First-principles data

Formula, System, Theory, Remark, Result
NH2-terminated α-cristobalite SiO2(101) at 4.9 NH2 nm⁻², "etch step (*O)3Si(NH2) + H2O(g) → (*O)3Si(OH) + NH3(g) (H2O replacing NH2), cell area 1.63 nm²", r2SCAN+rVV10, "the surface is metastable, as it has a lower form", "dipole moment change Δμz per cell (z pointing out of the surface, after minus before the step, any volatile product removed) -0.20 e Å"
"Ge(100)-(2×1), with one Br on each dimer atom", "etch step (*Ge)GeBr3 + HBr(g) → *GeH + GeBr4(g) (HBr breaking the last Ge-Ge back bond; once the site has reacted with 2 Br2), 1.28 nm² cell", r2SCAN+rVV10, includes the strain of a crowded layer; other bonds change too; the saddle covers only a later part of the step, outward dipole moment of the cell at the TS relative to the unreacted surface 0.18 e Å; TS Hirshfeld charge (reacting Br atom) -0.09 e; TS Hirshfeld charge (reacting H atom) -0.02 e
otherwise clean Si(111)-2×2 with adatoms, "reaction Br* + H* → HBr(g) (recombinative desorption) at an adatom and the nearest rest atom (Ge-Br and Ge-H), cell area 1.54 nm²", r2SCAN+rVV10, -, "change in slab dipole per cell along the outward normal from before to after the step, once any volatile product has left 0.25 e Å"
"β-Si3N4(0001) (NH2: 6.0/nm², NH: 6.0/nm²)", "reaction B-N-H* + SiH2Cl2 → B-N-SiH2Cl* + HCl (next cycle's ligand exchange; following N-H* + BCl3 → N-BCl2* + HCl and then N-BCl2* + NH3 → N-BCl(NH2)* + HCl and then N-BCl(NH2)* + NH3 → N-B(NH2)2* + HCl; the grafted B is bonded to one NH of the surface), cell area 1.50 nm²", r2SCAN+rVV10, -, "change in slab dipole per cell along the outward normal from before to after the step, once any volatile product has left -0.78 e Å"
clean AlN(10-10) surface, "etch step *AlCl + Cl2(g) → *AlCl-Cl + Cl (on 1 Al), where Cl is shared with Al (Cl2 splitting its Cl-Cl bond; once the site has reacted with 1 Cl2), cell area 0.93 nm²", r2SCAN+rVV10, the saddle covers only a later part of the step, outward dipole moment of the cell at the TS relative to the unreacted surface -0.27 e Å
Si(100)(2×1) with two Cl atoms per dimer (one on each Si), "etch step (*Si)SiCl3 + H2O(g) → *SiH + SiCl3(OH)(g) (H2O breaking the last Si-Si back bond; once the site has reacted with 2 Cl2), cell area 1.18 nm²", r2SCAN+rVV10, includes the strain of a crowded layer; may include the relief of strain in an etched pit, "dipole moment change Δμz per cell (z pointing out of the surface, after minus before the step, any volatile product removed) 0.06 e Å"
"amorphous Si2N2O surface bearing 1.7 NH2 groups, 3.4 OH groups and 3.4 NH groups per square nanometer", "etch step (*N)(*O)2Si(OH) + H2O(g) → (*O)2Si(OH)2 + *NH (H2O breaking the Si-N back bond), four-coordinate Si site, Si-O = 1.62/1.63/1.63 Å and Si-N = 1.71 Å in the initial state, 1.71 Å bond dissociates, 1.18 nm² periodic cell", r2SCAN+rVV10, "its edge-sharing tetrahedra may be unusually reactive; one patch of a glass that a learned potential made; one site of one small amorphous model; the surface is metastable, as it has a lower form", "Δμ⊥ per cell (initial surface → adsorbed products, outward positive) 0.21 e Å"
clean In0.5Ga0.5As(110) surface, "etch step *AsH + HBr(g) → Br (on 1 In) + *AsH-H (HBr splitting its H-Br bond; once the site has reacted with 1 HBr), cell area 1.46 nm²", r2SCAN+rVV10, the alloy is an ordered stand-in, "outward dipole moment of the cell at the TS relative to the unreacted surface -0.08 e Å; Δμ⊥ per cell (initial surface → adsorbed products, outward positive) -0.20 e Å"